r2SCAN meta-GGA predicts that orthorhombic La2MgNi2 in Cmmm has a mean Bader atomic volume of lanthanum of 25.2 Å3, a mean Bader atomic volume of magnesium of 23.7 Å3 and a mean Bader atomic volume of nickel of 21.9 Å3. r2SCAN meta-GGA gives tetragonal Mn2Pd9Zn in P4/mmm a mean Bader atomic volume of manganese of 10.8 Å3, a mean Bader atomic volume of palladium of 16.0 Å3 and a mean Bader atomic volume of zinc of 11.3 Å3.